First-principles data

Formula & Case & Method & Remark & Initial-state O 1s core-level binding energy shift relative to the O average in the defect-free film [eV] & Initial-state O 1s core-level binding energy shift relative to the same atom in the defect-free structure [eV] \\
\hline
low-density amorphous structure of InGaZnO₄ at 4.75 grams per cubic centimetre & O atom (bonded to 2 In and 1 Ga; 3.84 Å from the defect) at interstitial H (charge -1; as H on metal; nearest metals Zn at 1.7 Å, In at 2.1 Å, Zn at 2.9 Å, In at 2.9 Å and Ga at 3.3 Å) & r²SCAN & not checked against measurements; a learned potential made the glass; usually not the lowest form at this charge; without the cell's charged background, about 0.2 eV higher per unit of positive charge; with the core hole its sign may differ & -0.26 & -0.47 \\
amorphous In-Ga-Zn oxide (In:Ga:Zn = 1:3:2) & O atom (bonded to 1 In, 2 Ga and 1 Zn; to 1 In and 2 Ga without the defect; 2.27 Å from the defect) at an O vacancy (charge +2; the missing O was bonded to 1 In, 1 Ga and 1 Zn; nearest metals Zn at 2.4 Å, In at 2.5 Å, Ga at 2.8 Å, Zn at 3.1 Å and Zn at 3.3 Å) & r²SCAN & not checked against measurements; a learned potential made the glass; without the cell's charged background, about 0.2 eV higher per unit of positive charge; with the core hole its sign may differ & 0.89 & 0.62 \\
a-In-Ga-O (cation ratio In:Ga = 1:1) & O atom (neighbours Ga at 1.98 Å (which has 5 O), In at 2.18 Å (6 O), In at 2.24 Å (6 O), In at 2.45 Å (4 O); 3.63 Å from the defect) at an O vacancy holding one H (charge -1; as H on metal; the missing O was bonded to 3 In; nearest metals In at 1.7 Å, In at 1.9 Å, In at 2.4 Å, Ga at 3.4 Å and In at 3.4 Å) & r²SCAN & not checked against measurements; a learned potential made the glass; metals trap two of the electrons, and in HSE06 such forms are almost never as stable as charge +1; without the cell's charged background, about 0.2 eV higher per unit of positive charge; with the core hole its sign may differ & -0.12 & -0.23 \\
a-In–Ga–Zn–O with cation ratio In:Ga:Zn = 2:2:1 & O atom (bonded to 1 In and 2 Ga; 3.56 Å from the defect) at interstitial H (charge -1; as H on metal; nearest metals Ga at 1.6 Å, Ga at 2.4 Å, Zn at 2.5 Å, Zn at 3.0 Å and In at 3.5 Å) & r²SCAN & not checked against measurements; a learned potential made the glass; usually not the lowest form at this charge; includes a lasting rearrangement of the glass; without the cell's charged background, about 0.2 eV higher per unit of positive charge; with the core hole its sign may differ & 0.19 & 0.06 \\
amorphous In-Ga-Zn oxide (In:Ga:Zn = 4:2:3) & O atom (bonded to 2 In and 1 Ga; 2.52 Å from the defect) at interstitial H (charge -1; as H on metal; nearest metals In at 1.7 Å, In at 2.1 Å, Zn at 2.9 Å, Ga at 3.0 Å and In at 3.1 Å) & r²SCAN & not checked against measurements; a learned potential made the glass; usually not the lowest form at this charge; without the cell's charged background, about 0.2 eV higher per unit of positive charge; with the core hole its sign may differ & -0.71 & -0.09 \\
a-In–Ga–Zn–O with cation ratio In:Ga:Zn = 2:1:2 & O atom (bonded to 2 In, 1 Ga and 1 Zn; 3.68 Å from the defect) at interstitial H (charge +1; as a hydroxyl; nearest metals Ga at 2.3 Å, Ga at 2.5 Å, Zn at 2.7 Å, Ga at 3.3 Å and In at 3.3 Å) & r²SCAN & not checked against measurements; a learned potential made the glass; includes a lasting rearrangement of the glass; without the cell's charged background, about 0.2 eV higher per unit of positive charge; with the core hole its sign may differ & 0.12 & 0.00 \\
a-In–Ga–Zn–O with cation ratio In:Ga:Zn = 2:3:1 & O atom (bonded to 4 In; 3.19 Å from the defect) at interstitial H (charge -1; as a hydroxyl; nearest metals Ga at 2.3 Å, Ga at 2.4 Å, Ga at 2.5 Å, In at 2.5 Å and In at 2.8 Å) & r²SCAN & not checked against measurements; a learned potential made the glass; it may ionize in a larger cell; metals trap two of the electrons, and in HSE06 such forms are almost never as stable as charge +1; without the cell's charged background, about 0.2 eV higher per unit of positive charge; with the core hole its sign may differ & -0.16 & -0.20 \\
amorphous In-Ga oxide (In:Ga = 2:1) & O atom (bonded to 3 In and 1 Ga; 2.44 Å from the defect) at an O vacancy (charge 0; the missing O was bonded to 3 In and 1 Ga; nearest metals In at 1.7 Å, In at 2.0 Å, Ga at 2.2 Å, In at 2.7 Å and Ga at 3.3 Å) & r²SCAN & not checked against measurements; a learned potential made the glass; includes a lasting rearrangement of the glass; with the core hole its sign may differ & 0.54 & 0.63 \\
a-In–Ga–Zn–O with cation ratio In:Ga:Zn = 1:1:2 & O atom (bonded to 2 In and 1 Ga; 3.93 Å from the defect) at an O vacancy (charge 0; the missing O was bonded to 1 In, 1 Ga and 1 Zn; nearest metals Ga at 1.4 Å, In at 1.8 Å, Zn at 2.4 Å, Zn at 3.2 Å and Zn at 3.3 Å) & r²SCAN & not checked against measurements; a learned potential made the glass; with the core hole its sign may differ & -0.17 & -0.23 \\
a-In–Ga–Zn–O with cation ratio In:Ga:Zn = 3:1:2 & O atom (bonded to 2 In and 1 Zn; 2.81 Å from the defect) at interstitial H (charge +1; as a hydroxyl; nearest metals In at 2.4 Å, In at 2.6 Å, In at 2.8 Å, In at 2.9 Å and In at 3.4 Å) & r²SCAN & not checked against measurements; a learned potential made the glass; without the cell's charged background, about 0.2 eV higher per unit of positive charge; with the core hole its sign may differ & -0.31 & -0.04 \\
a-In–Ga–Zn–O with cation ratio In:Ga:Zn = 1:1:4 & O atom (bonded to 2 Ga and 1 Zn; 3.82 Å from the defect) at an O vacancy holding one H (charge -1; as H on metal; the missing O was bonded to 1 In and 3 Zn; nearest metals Ga at 1.5 Å, In at 1.8 Å, Zn at 2.5 Å, Zn at 2.6 Å and Zn at 3.3 Å) & r²SCAN & not checked against measurements; a learned potential made the glass; metals trap two of the electrons, and in HSE06 such forms are almost never as stable as charge +1; without the cell's charged background, about 0.2 eV higher per unit of positive charge; with the core hole its sign may differ & 0.15 & -0.08 \\
a-In-Ga-O (cation ratio In:Ga = 1:5) & O atom (bonded to 3 Ga; 2.81 Å from the defect) (the lower in shift of 2 such) at interstitial H (charge +1; as a hydroxyl; nearest metals Ga at 2.5 Å, Ga at 2.5 Å, Ga at 2.7 Å, Ga at 2.8 Å and Ga at 3.1 Å) & r²SCAN & not checked against measurements; a learned potential made the glass; without the cell's charged background, about 0.2 eV higher per unit of positive charge; with the core hole its sign may differ & 0.11 & 0.09 \\